DFT results

Calculations on the Cl(O)-Zn(Al) complex in alpha-aluminum(III) oxide (R-3c, rhombohedral) (charge +1, spin 1/2, about C1 symmetry, nucleus: Al with 5 O at 1.78 to 2.03 Å and 1 Cl at 2.25 Å, 2.03 Å from the atom with the most spin) with PBEsol on HSE06 geometries yield a net spin within the atom's Voronoi cell of -0.004 electrons.
With LC-ωPBE, we obtain for a Ga dangling bond (backed by two As and one O) near the interface of Al2O3 on Ga-terminated GaAs(001) (0.5 Å into the GaAs from interface 2, the lower cation-terminated (001) face of GaAs against Al2O3, total charge 0, reaction: Ga• + HF → Ga-F + H) (remark: one path at one site in one model; not checked against measurements) an E(separated products) − E(separated reactants) of 0.22 eV.
With hybrid DFT (HSE06), we obtain for a Tc(Si) center in β-trisilicon tetranitride (P63/m, hexagonal) (M_tot = 0 μ_B at q = -3, M_tot = 1 μ_B at q = -4, metastable state at q = -4) (remark: one charge is never the lowest (negative U); an unsure charge correction; such values missed their lab check) a relaxation energy in charge state -3, from the equilibrium geometry of charge state -4 of 1.22 eV, a S_HR in charge state -3, from the geometry of charge state -4 of 29, an effective phonon energy at charge -3, -3/-4 configuration coordinate of 37 meV, a relaxation energy in charge state -4, from the equilibrium geometry of charge state -3 of 0.96 eV, a S_HR in charge state -4, from the geometry of charge state -3 of 24 and an effective phonon energy at charge -4, -3/-4 configuration coordinate of 34 meV.
Calculations on CH2CH(CH)O(a) → CHCH(CH)O(a) + H(a) on the Rh(100) facet with harmonic transition-state theory on r2SCAN+rVV10//rev-vdW-DF2 (remark: the same calculation in rev-vdW-DF2 missed its lab check on barriers) yield a log10 k_fwd (s⁻¹) at 200 °C of 7.9, a log10 k_fwd (s⁻¹) at 300 °C of 8.9, a log10 k_fwd (s⁻¹) at 400 °C of 9.5 and a 300 °C reverse rate constant per site at unit coverages, log10(k/s⁻¹) of 7.7.
With hybrid DFT (HSE06), we obtain for a Co(Ga) center in InGaZnO4 (indium gallium zinc oxide) (P2/m, monoclinic) (Ga and Zn ordered in rows, charge -1, spin 3/2, about Cs symmetry, nucleus: Zn with 4 O at 1.94 to 2.01 Å, 3.31 Å from the atom with the most spin, mean of 2 alike) a net spin within the atom's Voronoi cell of 0.003 electrons, a s-projected spin magnetization within the atom's PAW sphere of 0.001 electrons, an atomic p spin population ρ_p (PAW sphere) of 0.001 electrons and a d-orbital spin population in the atom's PAW sphere of 0.001 electrons.
With ωB97X-D3(BJ), we obtain for Si(OCH3)4 + CH3 → Si(OCH2)(OCH3)3 + CH4 (abstraction, gas phase) a bond length r(C–H) (reactant 1, reacting bond) of 1.10 angstrom, a BO_Mayer(C–H) of the reacting bond in reactant 1 of 0.97 and a Hirshfeld charge of the reaction-site C atom in the first reactant of -0.02 e.
With detailed balance with unit sticking on optB88-vdW//rev-vdW-DF2, we obtain for IrF4 adsorbed on the Ir (100) facet (remark: the same calculation in rev-vdW-DF2 missed its lab check on binding energies) a log10 k_des (s⁻¹) at 200 °C of -15.5, a log10 k_des (s⁻¹) at 300 °C of -9.8 and a log10 k_des (s⁻¹) at 400 °C of -5.8.
Calculations on an ordered monolayer of the thiol C4H10S (R-SH → RS* + ½ H2, R = butyl) on bare ZrN(100) (3.18 molecules per nm², 1 per cell) with optB88-vdW on rev-vdW-DF2 geometries (remark: not checked against measurements) yield a ΔE_rxn per molecule (vs uncoated surface + gas, negative if favourable) of -2.37 eV.
With DD-PBE0 on HSE06 geometries, we obtain for the Ge(La)-H(i) complex in hexagonal lanthanum sesquioxide (P-3m1, trigonal) (charge +1, spin 1/2, about Cs symmetry, nucleus: O with 1 H at 0.98 Å and 5 La at 2.58 to 2.85 Å, 3.28 Å from the atom with the most spin) (remark: this charge is never the stable one) an isotropic ¹⁷O HFCC of -14.8 MHz, an anisotropic ¹⁷O hyperfine coupling constant b (A∥ = a + 2b) of -3.73 MHz, an e²qQ/h for ¹⁷O of -7.02 MHz and a net spin within the atom's Voronoi cell of 0.020 electrons.
With DFT (r2SCAN), we obtain for the Mg(In)-P(In) complex in zinc-blende indium monophosphide (charge -1, C1 symmetry, local vibrational mode: the 2nd highest of 14 found about its light atoms) (remark: further local modes may be missing) a KE(defect P)/KE(mode) of 0.51, a proportion of the vibrational mode's kinetic energy localised on one phosphorus atom 2.26 Å from the defect's phosphorus of 0.18, a proportion of the vibrational mode's kinetic energy localised on one phosphorus atom 2.28 Å from the defect's phosphorus of 0.17, a proportion of the vibrational mode's kinetic energy localised on one phosphorus atom 2.23 Å from the defect's phosphorus of 0.09 and an angle between ⟨110⟩ and the displacement of the defect P atom of 19 deg.
Calculations on gaseous WCl4(NEt2) (name: tetrachloro(diethylamido)tungsten) with ωB97M-V//ωB97X-D3(BJ) (remark: not checked against measurements) yield an adiabatic electron affinity (EA_a) of 3.00 eV.
With DFT (LDA), we obtain for wurtzite GaN alloyed with Be and Hf at 16.7% and 16.7% of the cation sites, respectively (relaxed lattice parameters and positions (zero stress), one Ga32Be8Hf8N48 SQS, no configurational averaging) (remark: not checked against measurements) a k_t² of 10.1 %.
Calculations on bulk diffusion of Co in Ru with RPBE (remark: the same calculation in r2SCAN missed its lab check) yield an energy of Co in the substitutional position above its ground-state configuration there of 0.00 eV and a ΔE(Co_Ru–V_Ru) vs. the lowest-energy Co configuration there of 2.64 eV.
With DFT (r2SCAN), we obtain for VN (vanadium(III) nitride) (Fm-3m, cubic) (under uniaxial tension along [110], all other stress components relaxed) (remark: in r2SCAN the structure is unstable, or nearly so, even before it's strained) a lateral strain ε_lat normal to the plane containing the load axis and [001] at 30% longitudinal tensile strain of -7.3 %, a lateral strain ε_lat normal to the plane containing the load axis and [001] at 32.5% longitudinal tensile strain of -7.2 %, a lateral strain ε_lat normal to the plane containing the load axis and [001] at 35% longitudinal tensile strain of -7.0 %, a lateral strain ε_lat normal to the plane containing the load axis and [001] at 37.5% longitudinal tensile strain of -6.8 %, a lateral strain ε_lat normal to the plane containing the load axis and [001] at 40% longitudinal tensile strain of -6.7 % and a lateral strain ε_lat normal to the plane containing the load axis and [001] at 42.5% longitudinal tensile strain of -6.4 %.
Calculations on a Ni(i) center in Ta4N3 (I4/mmm, tetragonal) (vacancy-ordered B1 superstructure) with DFT (r2SCAN) (remark: not checked against measurements; the ideal crystal is unstable in this method) yield a solution energy of Ni relative to bulk Ni of 2.43 eV.
With optB86b-vdW on r2SCAN geometries, we obtain for vacancy-mediated migration of Ag in HfB2 (hafnium diboride) (P6/mmm, hexagonal) (substitutional on the Hf site, paired with a Hf vacancy, chemical potentials limited by the elemental phases or spontaneous vacancy formation, competing compounds neglected) (remark: the same calculation in r2SCAN missed its lab check; may not be converged with the cell's size; diffusion in real samples may be far faster) a Q with thermal equilibrium vacancies (Hf-rich limit) of 9.81 eV and a Q with thermal equilibrium vacancies (B-rich limit) of 6.68 eV.
With DFT (r2SCAN), we obtain for tetragonal (P42/nmc) Hf0.5Zr0.5O2 with Al on 3.12% of the cation sites and H on 1.56% of the anion sites (stress-free, one quasi-random Zr16Hf15AlO63H cell) (remark: the same calculation in r2SCAN+rVV10 missed its lab check; the cell is held, and may deform if free; functionals disagree widely) a mean static dielectric constant at fixed strain of 59.7, a lowest principal clamped static permittivity ε^S of 18.0, an intermediate principal static dielectric constant at constant strain of 61.4 and a maximum principal value of the clamped static dielectric tensor (constant strain) of 99.7.
With r2SCAN+rVV10, we obtain for one H2O molecule in amorphous GeSe2 (at one cell's bottleneck, centred 2.38 Å from the nearest atom of the undisturbed glass, closest contact H to Se 2.55 Å, at the transition state) (remark: a learned potential made the glass) a harmonic vibrational frequency of the guest's highest mode with the glass atoms frozen of 3770 1/cm, an ω_harm of the guest (2nd highest mode, fixed host) of 3680 1/cm, a harmonic wavenumber ν̃ of the 3rd highest guest mode in a rigid glass matrix of 1600 1/cm, a 4th largest harmonic wavenumber of the guest species with the host immobilized of 360 1/cm, a 5th largest harmonic wavenumber of the guest species with the host immobilized of 230 1/cm and a 6th largest harmonic wavenumber of the guest species with the host immobilized of 200 1/cm.
With ωB97M-V/C-PCM//B3LYP-D4, we obtain for Si-N bond breaking by acid hydrolysis (H3O⁺ in water, Si3N4 cluster model Si(OH)3-NHSiH3) (associative attack at 1 molar etchant, with 6 more water molecules included explicitly) (remark: this method missed its lab check) a Gibbs free energy of the reactant complex relative to the separated reactants at 25 °C of 10.7 kJ mol⁻¹, a G_rel of the 1st TS (forming Si–O bond, 25 °C, zero at separated reactants) of 31.2 kJ mol⁻¹, a free energy of the adduct intermediate relative to the isolated reactants at 25 °C of 11.7 kJ mol⁻¹, a Gibbs free energy ΔG at 25 °C of the second transition state, in which the Si–N bond breaks and H is transferred, referenced to infinitely separated reactants of 33.6 kJ mol⁻¹ and a relative free energy of the product complex (PC) at 25 °C, with the sum of the isolated reactants set to zero of -46.4 kJ mol⁻¹.
With r2SCAN on HSE06 geometries, we obtain for the Ga(Zr)-Ge(Zr) complex in m-zirconium(IV) oxide (charge 0, spin 1/2, about C1 symmetry, nucleus: O with 1 Ga at 1.91 Å and 2 Zr at 2.21 to 2.25 Å, 2.26 Å from the atom with the most spin) (remark: a lower, rearranged state exists; in a test radical the isotropic part was over 25% off the all-electron value) an isotropic ¹⁷O HFCC of -81.7 MHz and an anisotropic ¹⁷O hyperfine coupling constant b (A∥ = a + 2b) of -61.9 MHz.
Calculations on an O atom (bonded to 1 In and 2 Ga; 3.60 Å from the defect) at an O vacancy (charge +2; the missing O was bonded to 3 Ga; nearest metals Ga at 1.8 Å, Ga at 2.0 Å, Ga at 2.3 Å, Ga at 2.5 Å and Ga at 3.2 Å) in a-InGaO (In:Ga = 1:5) with DFT (r2SCAN) (remark: such values missed their lab check; a learned potential made the glass; includes a lasting rearrangement of the glass) yield a ¹⁷O quadrupolar coupling constant C_Q of 6.32 MHz and an EFG asymmetry parameter η of 0.23.
With RPBE//r2SCAN+rVV10, we obtain for the etch step HF(g) → F (on 3 Zn) + H (on 1 O), with the surface's O-Zn parted (HF splitting its H-F bond, starting over Zn and O) on wurtzite-phase ZnO(10-10) after fluorination, at 11.9 F per nm² (simulation box with 1.34 nm² in-plane area) (remark: not checked against measurements; a higher saddle may lie on the way; a lower path may exist; the saddle covers only a later part of the step; the surface is metastable, as it has a lower form) an activation energy relative to the start of the reaction path of 0.09 eV, a ΔE_TS vs. isolated reactants of -0.32 eV and a ΔE‡_overall (maximum of E_j − E_i with state j after state i) of 0.29 eV.
With RPBE on r2SCAN geometries, we obtain for dissolved Sb in HfC (Fm-3m) (rich limits set by the pure elements or spontaneous vacancies, ignoring other compounds) (remark: the same calculation in r2SCAN missed its lab check) an equilibrium activation energy Q for diffusion via C vacancies in the Hf-rich limit, measured from its lowest-energy site of 3.43 eV and an equilibrium activation energy Q for diffusion via C vacancies in the C-rich limit, measured from its lowest-energy site of 5.88 eV.
Calculations on the etch step (*O)2Si(CH3)2 + HF(g) + H2O(g) → (*O)2SiF(CH3) + CH4(g) + H2O(g) (HF replacing CH3, with H2O as the proton's relay) on non-crystalline SiO2 carrying 4.1 Si-CH3 moieties per nm² (reacting Si: initial d(Si-O) = 1.64, 1.65 Å, d(Si-C) = 1.84, 1.85 Å, 1.85 Å bond broken, 1.45 nm² supercell) with HSE06-D3(BJ)//r2SCAN+rVV10 (remark: r2SCAN+rVV10 missed its lab check on barriers; may include the release of crowding strain; one patch of a glass that a learned potential made; one site of one small amorphous model) yield a ΔE‡ relative to the adsorbed reactants of 2.31 eV.